ordered BaMg0.25Zn0.75Ge (#44) was studied in rev-vdW-DF2 (remark: doubtful: it includes the strain energy of another functional's geometry), where its formation energy equals -0.51 eV/atom.